DFT results

[LAK ΔSCF on r²SCAN geometries] orthorhombic Hf0.5Zr0.5O2 sandwiched between two TiN(111) electrodes with 5.6 extra O/nm², O atom (bonded to 3 Ti at 2.08 to 2.16 Å, 1 Al at 2.11 Å and 1 Hf at 2.15 Å; bonded to the added Al; 1.2 Å outside the electrode's outer plane that the polarization points towards) at Al on N's site (in the electrode's outer plane that the polarization points towards) in a stack (remark: atoms' shifts narrowly missed their lab check; one small model of the interface; the oxide has a head-to-head domain wall; includes a wider rearrangement of the stack; atoms move off their sites; the shift's zero is unsure by a few tenths of an eV): core-level O 1s binding-energy shift (relative to the mean line 3 to 5.5 Å from the metal in the orthorhombic Hf0.5Zr0.5O2 without the defect) = 0.04 eV
[PBEsol + Boltzmann transport with a constant mean free path] tetragonal PtPb4 (P4/nbm, #125), r2SCAN lattice parameters and atomic positions (remark: not checked against measurements): three-axis-averaged transverse orbital Δρ/ρ(0) at Bℓ = 100 T nm (ℓ the mean free path) = 5.6 %, three-axis-averaged transverse orbital Δρ/ρ(0) at Bℓ = 1000 T nm (ℓ the mean free path) = 100 %, relative resistivity change from orbital motion in a longitudinal magnetic field, averaged over three axes at Bℓ = 100 T nm = 3.0 %, relative resistivity change from orbital motion in a longitudinal magnetic field, averaged over three axes at Bℓ = 1000 T nm = 35 %
[rev-vdW-DF2] CH3CH2CH2CH3 on the silicon-terminated (021) surface of C49-phase TiSi2 (lattice parameters a < c < b): adsorption-induced change in zero-point energy = 0.01 eV, adsorbate net charge from Bader charge analysis = -0.06 e, Δφ on adsorption at 1.36 nm² per adsorbate = -0.07 eV, harmonic ν_max of the adsorbate = 2995 1/cm
[optB88-vdW//rev-vdW-DF2] tetragonal WSi2 (I4/mmm, #139), (213) face, axes: 3.2 × 3.2 × 7.9 Å (remark: not checked against measurements): workfunction = 4.54 eV; vs observed: WSi2 (I4/mmm): work function = 4.7 eV (300 K)